Crystal	Space group	System	Method	Remark	Result
MgZnSn2Sb4	I-4	at 4.5 GPa	hybrid DFT (HSE06)	-	calculated band gap 0.9 eV
Pd3In	Pm-3m, No. 221	-	AM05	-	electronic DOS in a window of about ±0.2 eV centered on the Fermi energy 0.799 states/eV per atom; Fermi velocity averaged over the Fermi surface 3.559 10⁵ m/s
Co3PtN	Pm-3m, No. 221	+1% (001) biaxial strain	SevenNet-0 (machine-learned potential)	-	E_strain 2.493 meV per atom; average in-plane stress (tensile positive) 3.706 GPa
LuAlNb2O8	Cm, No. 8	-	DFT (PBEsol)	-	lowest zone-center optical phonon frequency (negative if imaginary) 83.10 cm-1; ⟨ε_∞⟩ 4.365; long-wavelength index of refraction (isotropic average) 2.089
K2TiTeO6	Fm-3m, No. 225	lattice parameters set to K2HfTeO6 values	LDA+U	doubtful	total (electronic + ionic) dielectric constant 76
IrRhPt10	C2/m	+1.5% biaxial strain in the (001) plane	PET-MAD-S 1.6 (machine-learned potential)	-	lowest zone-center optical phonon frequency (negative if imaginary) 81.41 cm-1
Be3ZnSe3Te	Pm, No. 6	-	DFT (PBEsol)	-	average electron effective mass 0.40 mₑ
BaAl2SnO6	P-3m1, No. 164	-	r2SCAN+D3(BJ)	-	crystal density 5.333 g/cm^3; average nearest-neighbor distance ⟨d_NN⟩ 1.933 Å; a 3.530 Å; lattice parameter c 11.71 Å; Ba-site bond length averaged over the 6 nearest neighbours 2.587 Å
MoSi2C3	P3m1, No. 156	-	optB88-vdW	-	formation energy from the elements 0.1 eV atom⁻¹
In2SSe2	Cm, No. 8	-	SevenNet-0 (machine-learned potential)	without LO-TO splitting	highest optical phonon frequency at Γ 265 cm-1
HfTiSi	Ima2, No. 46	-	hybrid DFT (HSE06)	without LO-TO splitting	highest optical phonon frequency at Γ 400 cm-1
CaMg3P2N6	P1, No. 1	-	DFT (PBEsol)	-	hole eff. mass (directional harmonic avg.) 1.279 mₑ; shear modulus (VRH average) 78.26 GPa; Hill-averaged Young's modulus 199.5 GPa; Hill-averaged Poisson ratio 0.275; longitudinal wave speed c_L in a polycrystal 8.994 km/s